formula, symmetry, functional, result
Ba5Ge3, "I4/mcm, No. 140", r²SCAN, total magnetic moment per atom 0.0 Bohr magnetons per atom
La3Y4Pd3, "P63mc, No. 186", GGA-PBE, E_form -0.5 eV per atom